First-principles data

Within optB88-vdW//rev-vdW-DF2, atomic H on Al–Rh-terminated RhAl(110) in the presence of 3.0 adsorbed PF3 per nm² (simulation cell of 1.01 nm² in the surface plane) (remark: the same calculation in rev-vdW-DF2 missed its lab check on clean surfaces) is found to have a formation energy E_f with respect to gaseous H2 of -0.40 eV and a coverage-induced change in adsorption energy from the clean surface (positive if weaker) of 0.03 eV.